Compound, System, Method, Remark, BE(Ir 4f7/2) relative to the Fermi edge with single-line experimental calibration [eV], Ir 4f7/2 chemical shift referenced to the substrate's own Ir 4f7/2 line [eV]
bare Ir(111), "surface Ir atom (bonded to 9 Ir, and to Hf of the adsorbate; level with the adsorbate-free surface's top heavy atom; one of 2 alike) beside intact adsorbed Hf(NMe2)4, coverage 0.98 per nm²", PBEsol ΔSCF on r²SCAN+rVV10 geometries, "its lab check passed, but had no case like this", 60.27, -0.53